Relaxed structures from a DFT study of interstitial H at the Ga core of the Lomer edge dislocation in GaP (F-43m)

They can include metastable forms and reference structures, such as a clean host or a free molecule. Learned potentials proposed many of the starting structures, and made any amorphous part.

The defect in the dipole's cell (Ga280HP280, charge -1), relaxed in r2SCAN:
561
Lattice="19.1433 -19.3605 -1.9294 19.1434 19.3605 1.9258 0 0 15.4207" pbc="T T T"
Ga 19.158 -17.295 -0.002
P 21.179 -15.916 -0.003
P 17.374 -15.842 -0.001
Ga 19.667 -11.758 -0.002
Ga 23.495 -11.808 -0.003
Ga 15.911 -11.669 -0.001
Ga 12.145 -11.513 -0.001
P 25.492 -10.47 -0.003
P 21.603 -10.38 -0.001
P 10.207 -10.255 -0.001
P 14.076 -10.26 -0.001
P 17.822 -10.331 -0.002
Ga 8.292 -6.413 0
Ga 12.123 -6.413 -0.001
Ga 15.88 -6.305 -0.001
Ga 19.609 -6.218 -0.002
Ga 23.471 -6.206 -0.002
Ga 27.393 -6.148 -0.002
Ga 31.309 -6.149 -0.003
P 10.207 -5.16 -0.001
P 6.457 -5.02 0
P 13.958 -5.02 -0.001
P 17.667 -4.839 -0.001
P 21.484 -4.826 -0.002
P 25.373 -4.776 -0.001
P 33.329 -4.776 -0.004
P 29.351 -4.699 -0.003
Ga 8.997 -1.18 -0.001
Ga 11.419 -1.181 -0.001
Ga 5.312 -0.784 0
Ga 15.104 -0.784 -0.001
Ga 1.452 -0.708 0
Ga 18.964 -0.708 -0.002
Ga 22.854 -0.666 -0.001
Ga 35.848 -0.665 -0.004
Ga 26.779 -0.586 -0.002
Ga 31.919 -0.585 -0.002
P 18.774 -18.642 1.925
Ga 17.596 -14.491 1.926
Ga 21.392 -14.548 1.924
P 23.404 -13.204 1.925
P 19.551 -13.12 1.926
P 15.836 -12.99 1.926
Ga 10.207 -8.967 1.927
Ga 14.072 -8.969 1.926
Ga 17.831 -8.992 1.926
Ga 21.613 -8.991 1.926
Ga 25.49 -9.037 1.925
P 8.271 -7.704 1.926
P 12.143 -7.704 1.925
P 15.95 -7.622 1.926
P 19.698 -7.588 1.925
P 23.543 -7.613 1.925
P 27.415 -7.586 1.925
Ga 10.208 -3.879 1.924
Ga 6.568 -3.709 1.925
Ga 13.848 -3.709 1.925
Ga 17.484 -3.48 1.925
Ga 21.309 -3.449 1.925
Ga 25.251 -3.372 1.926
Ga 33.45 -3.37 1.924
Ga 29.35 -3.254 1.926
P 8.45 -2.428 1.923
P 11.965 -2.429 1.924
P 4.907 -2.127 1.925
P 15.508 -2.127 1.924
P 19.3 -2.061 1.925
P 23.164 -2.033 1.927
P 35.538 -2.032 1.924
P 27.17 -1.927 1.925
P 31.53 -1.927 1.925
Ga 7.857 1.841 1.921
Ga 12.559 1.841 1.921
Ga 3.878 2.019 1.927
Ga 16.537 2.02 1.924
Ga 20.4 2.065 1.926
Ga 24.156 2.128 1.925
Ga 34.543 2.128 1.925
Ga 27.698 2.558 1.927
Ga 31 2.558 1.923
P 10.208 2.981 1.926
P 5.987 3.332 1.927
P 14.428 3.332 1.926
P 18.38 3.445 1.927
P 22.182 3.52 1.926
P 25.757 3.77 1.926
P 32.942 3.769 1.925
P 29.349 4.11 1.925
Ga 8.271 7.411 1.927
Ga 12.145 7.411 1.926
Ga 16.063 7.553 1.926
Ga 19.89 7.604 1.925
Ga 23.646 7.692 1.926
Ga 27.412 7.848 1.925
P 10.208 8.87 1.927
P 14.066 8.89 1.928
P 17.954 8.982 1.926
P 21.735 9.031 1.926
P 25.481 9.101 1.926
Ga 19.949 13.143 1.926
Ga 23.678 13.055 1.926
Ga 16.087 13.156 1.927
P 18.075 14.535 1.927
P 21.891 14.522 1.926
P 10.207 -5.166 3.848
P 13.961 -5.025 3.85
Ga 8.998 -1.16 3.827
Ga 11.418 -1.161 3.827
Ga 5.303 -0.787 3.85
Ga 15.112 -0.787 3.849
P 7.412 0.518 3.85
P 13.004 0.518 3.849
Ga 19.155 -17.295 3.852
P 21.176 -15.913 3.852
P 17.373 -15.841 3.854
Ga 19.667 -11.758 3.854
Ga 23.495 -11.808 3.852
Ga 15.912 -11.67 3.853
Ga 12.146 -11.514 3.854
P 25.492 -10.47 3.852
P 21.603 -10.38 3.854
P 10.207 -10.256 3.853
P 14.077 -10.261 3.853
P 17.823 -10.331 3.853
Ga 8.289 -6.419 3.853
Ga 12.126 -6.419 3.853
Ga 15.885 -6.309 3.853
Ga 19.611 -6.219 3.853
Ga 23.472 -6.207 3.853
Ga 27.393 -6.149 3.853
Ga 31.309 -6.15 3.852
P 6.454 -5.024 3.85
P 17.67 -4.841 3.852
P 21.485 -4.827 3.852
P 25.374 -4.777 3.854
P 33.328 -4.776 3.851
P 29.352 -4.701 3.853
Ga 1.449 -0.709 3.855
Ga 18.967 -0.71 3.852
Ga 22.855 -0.666 3.854
Ga 35.847 -0.665 3.851
Ga 26.78 -0.586 3.853
Ga 31.918 -0.585 3.853
P 3.508 0.672 3.855
P 16.907 0.672 3.852
P 20.785 0.718 3.854
P 24.655 0.809 3.853
P 34.046 0.808 3.853
P 28.232 1.286 3.854
P 30.467 1.286 3.851
Ga 10.208 4.453 3.851
Ga 6.15 4.719 3.852
Ga 14.265 4.719 3.851
Ga 18.166 4.813 3.853
Ga 21.96 4.871 3.853
Ga 25.657 5.088 3.853
Ga 33.043 5.087 3.852
Ga 29.35 5.352 3.853
P 8.249 5.963 3.855
P 12.166 5.964 3.854
P 16.154 6.157 3.854
P 20.005 6.242 3.853
P 23.72 6.371 3.853
P 27.419 6.568 3.853
P 31.281 6.568 3.852
Ga 10.208 10.318 3.854
Ga 14.069 10.323 3.855
Ga 17.945 10.37 3.853
Ga 21.726 10.369 3.853
Ga 25.486 10.391 3.853
P 16.015 11.749 3.854
P 23.608 11.739 3.852
P 12.144 11.774 3.854
P 19.859 11.773 3.853
Ga 18.25 15.913 3.854
Ga 22.075 15.881 3.853
P 20.26 17.3 3.853
P 8.457 -2.458 5.734
P 11.959 -2.458 5.735
P 18.764 -18.64 5.781
Ga 17.596 -14.492 5.782
Ga 21.393 -14.548 5.78
P 23.404 -13.204 5.78
P 19.552 -13.121 5.781
P 15.836 -12.99 5.781
Ga 10.207 -8.97 5.782
Ga 14.074 -8.973 5.781
Ga 17.832 -8.994 5.781
Ga 21.613 -8.992 5.781
Ga 25.49 -9.037 5.78
P 8.27 -7.708 5.78
P 12.144 -7.708 5.779
P 15.95 -7.623 5.781
P 19.699 -7.588 5.781
P 23.544 -7.613 5.781
P 27.415 -7.586 5.78
Ga 10.208 -3.918 5.789
Ga 6.549 -3.726 5.779
Ga 13.867 -3.726 5.779
Ga 17.491 -3.486 5.779
Ga 21.312 -3.45 5.78
Ga 25.252 -3.372 5.781
Ga 33.449 -3.371 5.779
Ga 29.35 -3.255 5.779
P 4.902 -2.13 5.778
P 15.514 -2.13 5.777
P 19.303 -2.062 5.78
P 23.166 -2.033 5.781
P 35.537 -2.032 5.779
P 27.171 -1.928 5.78
P 31.53 -1.928 5.78
Ga 7.852 1.844 5.765
Ga 12.564 1.843 5.765
Ga 3.873 2.021 5.779
Ga 16.542 2.021 5.777
Ga 20.403 2.064 5.781
Ga 24.157 2.128 5.78
Ga 34.542 2.128 5.78
Ga 27.698 2.558 5.782
Ga 31 2.558 5.779
P 10.208 2.98 5.783
P 5.985 3.335 5.782
P 14.43 3.335 5.781
P 18.383 3.447 5.781
P 22.183 3.522 5.78
P 25.757 3.77 5.781
P 32.942 3.769 5.78
P 29.349 4.11 5.78
Ga 8.271 7.412 5.782
Ga 12.145 7.412 5.781
Ga 16.063 7.553 5.782
Ga 19.89 7.604 5.781
Ga 23.645 7.691 5.781
Ga 27.411 7.847 5.78
P 10.208 8.87 5.782
P 14.066 8.891 5.783
P 17.954 8.982 5.781
P 21.734 9.031 5.781
P 25.48 9.1 5.78
Ga 19.947 13.141 5.781
Ga 23.674 13.052 5.78
Ga 16.086 13.155 5.782
P 18.074 14.535 5.781
P 21.889 14.52 5.779
Ga 19.155 -17.295 7.709
P 21.176 -15.913 7.709
P 17.373 -15.841 7.71
Ga 19.667 -11.759 7.709
Ga 23.495 -11.808 7.708
Ga 15.912 -11.67 7.709
Ga 12.146 -11.514 7.71
P 25.492 -10.47 7.708
P 21.603 -10.38 7.709
P 10.207 -10.256 7.71
P 14.077 -10.261 7.709
P 17.823 -10.331 7.709
Ga 8.283 -6.43 7.71
Ga 12.132 -6.43 7.71
Ga 15.887 -6.311 7.709
Ga 19.612 -6.22 7.709
Ga 23.472 -6.207 7.708
Ga 27.393 -6.148 7.708
Ga 31.309 -6.149 7.708
P 10.207 -5.185 7.71
P 6.455 -5.026 7.71
P 13.96 -5.026 7.71
P 17.67 -4.84 7.709
P 21.485 -4.827 7.708
P 25.374 -4.777 7.709
P 33.328 -4.776 7.707
P 29.351 -4.699 7.708
Ga 8.673 -1.301 7.71
Ga 11.743 -1.302 7.71
Ga 5.243 -0.792 7.71
Ga 15.173 -0.792 7.709
Ga 1.432 -0.711 7.711
Ga 18.984 -0.712 7.709
Ga 22.861 -0.667 7.709
Ga 35.842 -0.665 7.707
H 10.208 -0.602 7.711
Ga 26.781 -0.587 7.708
Ga 31.916 -0.586 7.708
P 7.34 0.554 7.71
P 13.076 0.553 7.71
P 3.477 0.683 7.711
P 16.939 0.683 7.708
P 20.796 0.72 7.71
P 24.659 0.81 7.708
P 34.042 0.809 7.708
P 28.233 1.286 7.71
P 30.466 1.286 7.706
Ga 10.208 4.454 7.71
Ga 6.152 4.72 7.71
Ga 14.264 4.72 7.709
Ga 18.165 4.812 7.71
Ga 21.96 4.87 7.708
Ga 25.657 5.088 7.708
Ga 33.043 5.087 7.707
Ga 29.35 5.352 7.708
P 8.249 5.964 7.71
P 12.166 5.964 7.71
P 16.154 6.156 7.71
P 20.005 6.242 7.708
P 23.72 6.371 7.708
P 27.419 6.568 7.708
P 31.281 6.568 7.708
Ga 10.208 10.318 7.71
Ga 14.068 10.323 7.71
Ga 17.944 10.37 7.709
Ga 21.725 10.368 7.709
Ga 25.484 10.388 7.707
P 16.014 11.749 7.709
P 23.608 11.738 7.708
P 12.144 11.774 7.71
P 19.859 11.773 7.709
Ga 18.247 15.911 7.709
Ga 22.068 15.875 7.707
P 20.256 17.299 7.708
P 18.774 -18.642 9.636
Ga 17.596 -14.491 9.637
Ga 21.392 -14.548 9.637
P 23.404 -13.204 9.636
P 19.551 -13.12 9.637
P 15.836 -12.99 9.637
Ga 10.207 -8.97 9.638
Ga 14.074 -8.973 9.638
Ga 17.832 -8.993 9.637
Ga 21.613 -8.992 9.637
Ga 25.49 -9.037 9.635
P 8.27 -7.708 9.641
P 12.144 -7.708 9.64
P 15.95 -7.623 9.638
P 19.699 -7.588 9.637
P 23.544 -7.613 9.636
P 27.415 -7.586 9.635
Ga 10.208 -3.918 9.631
Ga 6.548 -3.726 9.641
Ga 13.867 -3.726 9.64
Ga 17.491 -3.486 9.639
Ga 21.312 -3.45 9.637
Ga 25.252 -3.372 9.637
Ga 33.449 -3.371 9.635
Ga 29.35 -3.255 9.637
P 4.902 -2.13 9.643
P 15.514 -2.13 9.642
P 19.303 -2.062 9.638
P 23.166 -2.033 9.637
P 35.537 -2.032 9.634
P 27.171 -1.928 9.636
P 31.53 -1.928 9.636
Ga 3.873 2.02 9.643
Ga 16.543 2.021 9.64
Ga 20.403 2.065 9.638
Ga 24.157 2.128 9.636
Ga 34.542 2.128 9.635
Ga 27.698 2.558 9.637
Ga 31 2.558 9.634
P 10.208 2.98 9.637
P 5.985 3.335 9.639
P 14.43 3.335 9.638
P 18.383 3.447 9.639
P 22.184 3.522 9.636
P 25.757 3.77 9.636
P 32.942 3.769 9.635
P 29.349 4.11 9.636
Ga 8.271 7.412 9.638
Ga 12.145 7.412 9.638
Ga 16.063 7.552 9.638
Ga 19.89 7.603 9.636
Ga 23.645 7.691 9.636
Ga 27.411 7.847 9.636
P 10.208 8.87 9.637
P 14.066 8.89 9.638
P 17.954 8.982 9.636
P 21.734 9.031 9.636
P 25.48 9.099 9.636
Ga 19.947 13.141 9.637
Ga 23.672 13.05 9.636
Ga 16.086 13.155 9.637
P 18.074 14.535 9.637
P 21.889 14.521 9.636
P 8.456 -2.458 9.685
P 11.959 -2.458 9.686
Ga 7.852 1.844 9.655
Ga 12.564 1.843 9.654
Ga 19.158 -17.295 11.564
P 21.179 -15.916 11.563
P 17.374 -15.842 11.564
Ga 19.667 -11.758 11.565
Ga 23.495 -11.808 11.564
Ga 15.912 -11.67 11.565
Ga 12.146 -11.514 11.565
P 25.492 -10.47 11.563
P 21.603 -10.38 11.565
P 10.207 -10.256 11.566
P 14.077 -10.261 11.566
P 17.822 -10.331 11.565
Ga 8.289 -6.419 11.567
Ga 12.126 -6.419 11.566
Ga 15.884 -6.309 11.565
Ga 19.611 -6.219 11.565
Ga 23.472 -6.207 11.564
Ga 27.393 -6.149 11.564
Ga 31.309 -6.15 11.563
P 10.207 -5.167 11.572
P 6.454 -5.024 11.57
P 13.961 -5.024 11.57
P 17.67 -4.841 11.567
P 21.485 -4.827 11.564
P 25.374 -4.777 11.565
P 33.328 -4.776 11.562
P 29.352 -4.701 11.563
Ga 8.998 -1.161 11.592
Ga 11.417 -1.159 11.593
Ga 5.303 -0.787 11.571
Ga 15.113 -0.788 11.57
Ga 1.449 -0.709 11.567
Ga 18.967 -0.709 11.565
Ga 22.855 -0.666 11.565
Ga 35.847 -0.665 11.562
Ga 26.78 -0.586 11.563
Ga 31.918 -0.585 11.563
P 7.412 0.518 11.57
P 13.004 0.518 11.57
P 3.508 0.672 11.567
P 16.908 0.672 11.565
P 20.786 0.719 11.565
P 24.655 0.809 11.563
P 34.046 0.808 11.563
P 28.232 1.286 11.565
P 30.467 1.286 11.561
Ga 10.208 4.453 11.569
Ga 6.15 4.719 11.568
Ga 14.265 4.719 11.567
Ga 18.166 4.813 11.566
Ga 21.96 4.871 11.564
Ga 25.657 5.088 11.564
Ga 33.043 5.087 11.563
Ga 29.35 5.352 11.563
P 8.249 5.963 11.565
P 12.166 5.963 11.565
P 16.154 6.157 11.565
P 20.005 6.242 11.564
P 23.72 6.371 11.564
P 27.419 6.568 11.564
P 31.281 6.568 11.563
Ga 10.208 10.318 11.565
Ga 14.068 10.323 11.565
Ga 17.944 10.37 11.564
Ga 21.725 10.368 11.564
Ga 25.483 10.388 11.565
P 16.014 11.749 11.565
P 23.608 11.738 11.564
P 12.144 11.774 11.565
P 19.859 11.773 11.564
Ga 18.247 15.911 11.565
Ga 22.068 15.875 11.566
P 20.256 17.299 11.566
P 18.776 -18.642 13.491
Ga 17.596 -14.492 13.492
Ga 21.393 -14.549 13.491
P 23.405 -13.204 13.491
P 19.552 -13.121 13.492
P 15.836 -12.991 13.492
Ga 10.207 -8.967 13.493
Ga 14.072 -8.969 13.493
Ga 17.831 -8.992 13.492
Ga 21.613 -8.991 13.492
Ga 25.49 -9.037 13.491
P 8.271 -7.704 13.495
P 12.143 -7.704 13.494
P 15.949 -7.622 13.493
P 19.698 -7.588 13.492
P 23.543 -7.613 13.491
P 27.415 -7.586 13.491
Ga 10.207 -3.879 13.496
Ga 6.567 -3.709 13.495
Ga 13.848 -3.709 13.495
Ga 17.484 -3.48 13.493
Ga 21.309 -3.449 13.491
Ga 25.251 -3.372 13.492
Ga 33.45 -3.371 13.49
Ga 29.35 -3.254 13.49
P 8.45 -2.428 13.496
P 11.965 -2.428 13.496
P 4.907 -2.127 13.495
P 15.508 -2.127 13.494
P 19.3 -2.061 13.492
P 23.164 -2.033 13.492
P 35.538 -2.031 13.489
P 27.17 -1.927 13.491
P 31.53 -1.928 13.491
Ga 7.857 1.841 13.498
Ga 12.559 1.841 13.498
Ga 3.878 2.019 13.495
Ga 16.538 2.019 13.493
Ga 20.4 2.065 13.493
Ga 24.156 2.128 13.491
Ga 34.543 2.128 13.491
Ga 27.698 2.558 13.493
Ga 31 2.558 13.489
P 10.208 2.981 13.494
P 5.987 3.332 13.494
P 14.428 3.332 13.492
P 18.38 3.445 13.493
P 22.182 3.521 13.491
P 25.757 3.77 13.491
P 32.942 3.769 13.49
P 29.349 4.11 13.491
Ga 8.271 7.411 13.493
Ga 12.145 7.412 13.493
Ga 16.063 7.553 13.493
Ga 19.89 7.604 13.492
Ga 23.645 7.691 13.492
Ga 27.411 7.847 13.491
P 10.208 8.87 13.493
P 14.066 8.891 13.493
P 17.954 8.982 13.492
P 21.735 9.031 13.492
P 25.48 9.1 13.493
Ga 19.947 13.142 13.492
Ga 23.674 13.051 13.492
Ga 16.086 13.155 13.493
P 18.074 14.535 13.493
P 21.889 14.52 13.494
P 7.421 0.516 15.42
P 12.995 0.515 15.42
P 3.511 0.671 15.421
P 16.905 0.672 15.419
P 20.784 0.718 15.42
P 24.654 0.809 15.418
P 34.047 0.808 15.418
P 28.232 1.285 15.42
P 30.467 1.285 15.417
Ga 10.208 4.453 15.42
Ga 6.151 4.717 15.421
Ga 14.264 4.717 15.419
Ga 18.165 4.811 15.42
Ga 21.96 4.87 15.419
Ga 25.657 5.088 15.419
Ga 33.043 5.087 15.418
Ga 29.35 5.352 15.418
P 8.248 5.963 15.42
P 12.167 5.963 15.42
P 16.153 6.156 15.42
P 20.005 6.241 15.419
P 23.72 6.371 15.42
P 27.419 6.568 15.419
P 31.281 6.568 15.419
Ga 10.208 10.318 15.42
Ga 14.068 10.323 15.421
Ga 17.945 10.37 15.419
Ga 21.727 10.369 15.42
Ga 25.486 10.392 15.419
P 16.014 11.749 15.42
P 23.608 11.739 15.42
P 12.144 11.774 15.421
P 19.859 11.773 15.42
Ga 18.25 15.913 15.42
Ga 22.075 15.881 15.42
P 20.259 17.3 15.42
